{"compound": "low-cristobalite SiO2 (101) facet terminated by single silanols at 4.9/nm²", "system": "C atom (in a molecule with no bond to the surface; bonded to 3 H and N) of intact adsorbed HNEtMe, coverage 0.61 per nm²", "method": "r²SCAN ΔSCF on r²SCAN+rVV10 geometries", "remark": "its lab check passed, but had no case like this; at best metastable, as a reacted form is lower", "C 1s core ionization energy (relative to the vacuum level of the surface with no adsorbate, calibrated using one experimental peak) [eV]": 291.68}
{"compound": "hydroxylated anatase TiO2(001) slab with 4.7 terminally bound OH per nm² of surface", "system": "C atom (in C7H18NSi, which has no bond to the surface; bonded to 2 H and 2 C; one of 2 alike) of reacted trimethyl(pyrrolidino)silane (turned into C7H18NSi (with H from the slab, with no bond to the surface)), coverage 0.78 per nm²", "method": "PBEsol ΔSCF on r²SCAN+rVV10 geometries", "remark": "its lab check passed, but had no case like this; the real surface's full reconstruction is left out; other products may be lower", "C 1s core ionization energy (relative to the vacuum level of the surface with no adsorbate, calibrated using one experimental peak) [eV]": 290.92}
{"compound": "Mo(110) (clean surface)", "system": "C atom (bonded to O and 2 C, and to Mo of the surface; one of 2 alike) of intact adsorbed 2,2,6,6-tetramethyl-3,5-heptanedione (enol), coverage 0.65 per nm²", "method": "PBEsol ΔSCF on r²SCAN+rVV10 geometries", "remark": "its lab check passed, but had no case like this", "C 1s core-level binding energy relative to EF (calibrated against one experimental peak) [eV]": 285.31}
{"compound": "Pt(111), with a quarter layer of O in fcc hollows (2×2)", "system": "C atom (in C5H4N; bonded to H and 2 C; 3.1 Å above the adsorbate-free surface's top heavy atom; one of 2 alike) of reacted pyridine (split into C5H4N (on O and Pt) and H (on Pt)), coverage 0.94 per nm²", "method": "PBEsol ΔSCF on r²SCAN+rVV10 geometries", "remark": "its lab check passed, but had no case like this; other products may be lower", "C 1s core-level binding energy relative to EF (calibrated against one experimental peak) [eV]": 283.90}
{"compound": "(0001) surface of β-Si3N4 with NH2 and NH coverages of 6.0 and 6.0 nm⁻²", "system": "C atom (in a molecule with no bond to the surface; bonded to 2 O and C) of intact adsorbed EtCOOH, coverage 0.67 per nm²", "method": "PBEsol ΔSCF on r²SCAN+rVV10 geometries", "remark": "its lab check passed, but had no case like this; less sure, as electrons probably drifted into a level that the hole pulls down", "C 1s core ionization energy (relative to the vacuum level of the surface with no adsorbate, calibrated using one experimental peak) [eV]": 292.54}
{"compound": "hydrogen-passivated Ge(100)-2×1 surface with a single H on every dimer atom", "system": "C atom (in C6H14N; bonded to H, N and 2 C; one of 2 alike) of the adsorbed product of the step Ge-H* + SiH3(NiPr2) → Ge-NiPr2* + SiH4, coverage 0.78 per nm²", "method": "HSE06 ΔSCF on r²SCAN+rVV10 geometries", "remark": "the product may have lower forms", "C 1s core ionization energy (relative to the vacuum level of the surface with no adsorbate, calibrated using one experimental peak) [eV]": 290.16}
{"compound": "AlN(10-10) slab with each top Al terminated by a single NH2 and each top N by a single H", "system": "C atom (in C2H8AlN2; bonded to 2 H, C and Al) of the adsorbed product of the step N-AlEt2* + N2H4 → N-AlEt(NHNH2)* + C2H6 (earlier: AlEt3 monomer binds at N-H and loses Et as C2H6), coverage 1.08 per nm²", "method": "r²SCAN ΔSCF on r²SCAN+rVV10 geometries", "remark": "its lab check passed, but had no case like this; the product may have lower forms", "C 1s core ionization energy (relative to the vacuum level of the surface with no adsorbate, calibrated using one experimental peak) [eV]": 287.82}
{"compound": "W(110) (clean surface)", "system": "C atom (bonded to H, O and 2 C) of intact adsorbed AlMe2(OiPr), coverage 0.88 per nm²", "method": "RPBE ΔSCF on r²SCAN+rVV10 geometries", "remark": "its lab check passed, but had no case like this; at best metastable, as a reacted form is lower", "C 1s core-level binding energy relative to EF (calibrated against one experimental peak) [eV]": 286.20}
{"compound": "Si(111), with one F on each top Si atom", "system": "C atom (bonded to H, N and C; one of 2 alike) of intact adsorbed pyridine, coverage 0.87 per nm²", "method": "r²SCAN ΔSCF on r²SCAN+rVV10 geometries", "remark": "an idealized termination; less sure, as electrons probably drifted into a level that the hole pulls down", "C 1s core ionization energy (relative to the vacuum level of the surface with no adsorbate, calibrated using one experimental peak) [eV]": 292.45}
{"compound": "hydroxylated monoclinic HfO2(001), with 7.6 bridging OH per nm²", "system": "C atom (in C11H24N3Zr; bonded to H, 2 C and Zr) of reacted ZrCp(NMe2)3 (turned into C11H24N3Zr (with H from the slab, on Hf and O)), coverage 0.95 per nm²", "method": "r²SCAN ΔSCF on r²SCAN+rVV10 geometries", "remark": "its lab check passed, but had no case like this; other products may be lower", "C 1s core ionization energy (relative to the vacuum level of the surface with no adsorbate, calibrated using one experimental peak) [eV]": 288.54}
{"compound": "hydroxylated monoclinic ZrO2(-111) surface (4.5 bridging OH/nm²)", "system": "C atom (bonded to 2 H, C and Ru) of intact adsorbed RuCpEt(CO)2, coverage 0.75 per nm²", "method": "PBEsol ΔSCF on r²SCAN+rVV10 geometries", "remark": "its lab check passed, but had no case like this", "C 1s core ionization energy (relative to the vacuum level of the surface with no adsorbate, calibrated using one experimental peak) [eV]": 289.41}
{"compound": "Ru(0001), with a full layer of H in fcc hollows", "system": "C atom (in C12H31MoN4, which has no bond to the surface; bonded to 3 H and N; C-N 1.48 Å; one of 3 alike) of reacted Mo(NtBu)2(NMe2)2 (turned into C12H31MoN4 (with H from the slab, with no bond to the surface)), coverage 0.63 per nm²", "method": "RPBE ΔSCF on r²SCAN+rVV10 geometries", "remark": "its lab check passed, but had no case like this; other products may be lower; a charge-transfer final state, so the main line may lie higher", "C 1s core-level binding energy relative to EF (calibrated against one experimental peak) [eV]": 286.55}